Computed values

r2SCAN gives the zirconium nickel phosphide ZrNiP2 (space group P4/nmm) a NN Ni–P separation of 2.26 Å, a minimum P–P interatomic distance of 2.54 Å and a NN Zr–P separation of 2.74 Å.
r2SCAN+rVV10 gives ordered Mg0.25Cd0.5Zn0.25Se (space group I-4) a NN Zn–Se separation of 2.45 Å, a NN Mg–Se separation of 2.56 Å and a NN Cd–Se separation of 2.64 Å.